First-principles data

| Formula | Case | Functional | Remark | Smallest bond length d(Si–N) [Å] | Largest bond length d(Si–N) [Å] | Si(surface)-F(adsorbate) bond distance [Å] |
|---|---|---|---|---|---|---|
| bare β-Si3N4 (0001) surface | surface Si atom (bonded to 3 N, and to F of the adsorbate; 1.7 Å below the adsorbate-free surface's top heavy atom) beside reacted CF4 (split into CF2 (on N) and 2 × F (on Si)), adsorbate coverage of 0.67 per nm² | r2SCAN+rVV10 | the surface is metastable, as it has a lower form; other products may be lower | 1.70 | 1.75 | 1.61 |